First-principles data

Crystal	Space group	Functional	Average electron effective mass [mₑ]	experiment
YBiF6	Fm-3m	r2SCAN	1.20	-
wurtzite MgTe	P63mc	r2SCAN+rVV10	0.20	-
BaCr2S4	Pmmn, no. 59	r2SCAN	2.00	-
TlW2MoO8	P-3m1, no. 164	r2SCAN+U	1.80	-
TlFeCrF6	Cc, no. 9	r2SCAN+U	6.20	-
C16H13BN2	P21	r2SCAN+rVV10	2.60	-
Pb3V2O8	R-3m, no. 166	r2SCAN	5.20	-
BiGaF6	R-3, no. 148	r2SCAN	0.79	-
SrMg2Ti2O7	Imm2, no. 44	r2SCAN	2.30	-
Al2TiO5	Cmc21, no. 36	r2SCAN	3.60	-
Cs3Tm3PaS8	R-3m, no. 166	r2SCAN+rVV10	0.59	-
anti-PbO-type CoSe	-	HSE06	1.60	-
BaSr3Ge2	Pmc21	r2SCAN	0.23	-
Fr2TiF5	Pmmm, no. 47	r2SCAN+U	19.00	-
CsC2N5	C2/c, no. 15	r2SCAN	5.30	-
Sr3SnSe4	P4/mmm, no. 123	r2SCAN+rVV10	0.18	-
CdB5O7F3	Cmc21	r2SCAN	1.10	-
YScTeO6	P-31c	r2SCAN	1.50	-
CaPdPt2O6	Cmmm, no. 65	r2SCAN	2.50	-
C7H8O3	P-1, no. 2	r2SCAN+rVV10	12.00	-
Ho2CuGe4O12	P-1, no. 2	r2SCAN	8.40	-
SrS3O9	P21, no. 4	r2SCAN	25.00	-
Cs2TcI4Br2	C2/m, no. 12	r2SCAN+rVV10	5.00	-
K3Ac2PuSe6	C2/m, no. 12	r2SCAN+rVV10	24.00	-
LiMnP3O9	P212121, no. 19	r2SCAN+U	0.53	-
C18H18N4O10S2	P-1, no. 2	r2SCAN+rVV10	3.60	-
C7H4N2F2	P-1	r2SCAN+rVV10	8.20	-
LiBaP	P-6m2	r2SCAN+rVV10	0.26	-
Ge	P42/mnm, no. 136	r2SCAN	0.20	Ge (Fd-3m): electron mass 1.64 m_e (heavy electrons (larger of two masses))
BaZrN2	I-42d, no. 122	r2SCAN	1.30	-
Rb3UNp3S8	R-3m, no. 166	r2SCAN+rVV10	9.00	-
ZnIrF6	R-3, no. 148	r2SCAN	19.00	-